Formula  Space group  System  Functional  Result  experimental value
PTO  Fd3̄m  -  r²SCAN+rVV10  calculated bandgap energy 0.00 eV  -
Ca2Pb  Fm-3m  -  QSGW with the vertex  vertex-corrected QSGW band gap 1.12 eV; smallest direct gap in vertex-corrected quasiparticle self-consistent GW 1.38 eV  Ca2Pb (PbCl2 type, Pnma): band gap = 0.46 eV
Cd1 Cl1 N1 Zn1  P3m1  -  r2SCAN  calculated density 4.75 g cm⁻³; atomisation energy per atom 2.39 eV per atom; N(EF) 0.022 per eV per atom  -
FeTlAs  P4/mmm  -  PBE  calculated density 8.46 g cm⁻³; energy above the lowest-energy combination of other phases 121 meV per atom; atomisation energy per atom 3.32 eV per atom; N(EF) 0.81 per eV per atom  -
Au3 Ca2 Zn14  R3̄m  -  r2SCAN  net magnetic moment μ 0.00 μ_B/atom  -
Zr2Be3Si  P63/mmc  -  PBE  average volume per atom 13.6 Å³/atom  -
In1 Li2 O4 Y1  I4̄m2  -  DD-r²SCANH with spin-orbit coupling  difference between the lowest direct and fundamental band gaps (E_dir − Eg) in DD-r2SCANH 0.62 eV  -
chromium dioxide  C2/m  element: Li  derived from the filling of voids (a learned potential's choice of filling)  Li intercalation capacity 104 mAh/g  -